[r²SCAN+rVV10] MgCd2TeSe2 (Cmc21): calculated energy band gap = 1.8 eV
[an optimally tuned hybrid with spin-orbit coupling] SrCsP (P4/nmm, no. 129): calculated energy band gap = 2.3 eV